Calculated properties

| Crystal | System | Functional | Wiberg bond index of the Si–Br bond to the leaving group | IAO net charge q(Si) of the central atom [e] | Leaving-bromine IAO charge [e] | Si–F Wiberg index for the newly created bond |
|---|---|---|---|---|---|---|
| intermediate in the aqueous cleavage of the Si-Br bond of Si(SiH3)3-Br (a cluster model of silicon after a halogen's etch) by HF2⁻ | 4 further explicit waters, etchant at 1 mol/L, associative path; at this point: adduct | ωB97M-V/SMD//B3LYP-D4 | 0.30 | 0.39 | -0.67 | 0.41 |